Simulation summary

formula, symmetry, system, functional, result
hexagonal boron nitride, -, calculated at 300 K, r²SCAN+rVV10, median heat-carrier speed in the most thermally conductive direction 9.9 km s⁻¹; median relaxation time τ of the heat carriers in the direction of maximum thermal conductivity 7.5 ps
AlVMoO7, Pnma, at 600 K, r2SCAN, median heat-carrier speed in the most thermally conductive direction 3.2 km s⁻¹; median relaxation time τ of the heat carriers in the direction of maximum thermal conductivity 0.69 ps
Al2 Bi1 Ga1 S6, C2/c, calculated at 300 K, r²SCAN+rVV10, median heat-carrier speed in the least thermally conductive direction 0.83 km s⁻¹; median phonon scattering time for heat-carrying modes in the direction of poorest heat conduction 16 ps
SrAl2Se2S2, Cccm, at 300 K, r²SCAN+rVV10, median heat-carrier speed in the most thermally conductive direction 1.8 km s⁻¹; median relaxation time τ of the heat carriers in the direction of maximum thermal conductivity 8.4 ps